Simulation summary

We ran PBEsol on Y2Ge5 (Pmmn) and found that its average volume per atom is 20.3 Å^3/atom.
We ran LDA on the Pb2CdSTe2 (11-20) surface (P-3m1) (d_slab = 8.7 Å) and found that its EA is 4.20 eV.
We ran PET-OMat-S (machine-learned potential) on Sc3HfC2S2 (P3m1) and found that its shear modulus (VRH average) is 97.23 GPa, its polycrystalline Young's modulus (Hill) is 234.8 GPa, its C11 is 263.1 GPa, its C12 is 67.51 GPa, its C13 is 69.70 GPa and its C33 is 264.9 GPa.
We ran HSE06 on Cr at the Nb position in Nb2In (I4/mmm) (substitution level 1/18) and found that its substitution energy is 1.68 eV.
We ran PBEsol on a neutral Al vacancy in NiAs-type AlP (supercell of 72 atoms) and found that its density of states N(E) averaged over approximately EF ± 0.4 eV is 0.280 states/eV per atom.
When Co2Cu2Ni3 (P-1) is calculated with PBEsol, the average volume per atom is 10.6 Å^3/atom.
When Cs4NiO4 (C2/m) is calculated with PET-OMat-S (machine-learned potential), the average volume per atom is 26.0 Å^3/atom.
When Sc2AlP3 (C222) is calculated with PET-OMAD-S (machine-learned potential), the shear modulus (VRH average) is 11.23 GPa, the polycrystalline Young's modulus (Hill) is 32.03 GPa, the maximum zone-centre vibrational frequency of the computational cell is 378.8 cm-1, the VRH Poisson's ratio is 0.427, the longitudinal sound velocity vl (polycrystalline) is 5.983 km/s and the transverse acoustic velocity vT in polycrystalline form is 2.141 km/s.